Computed values

At the r²SCAN level, Cl on the Co site at the CSL interface between Si-terminated CoSi₂(111) and Ta-terminated TaN(0001) in the WC structure (substitutional solute on the Co sublattice at 1.5 Å from the interfacial plane, 0.86 nm² per solute, 7:12 supercell matching, rotation 10.9°, in-plane strain in TaN of -2.2% and -2.2%) (remark: not checked against measurements; an idealized interface, with no sites tried inside the TaN) shows an energy of the segregated solute minus that of the solute on a substitutional site in bulk CoSi₂ of 0.90 eV.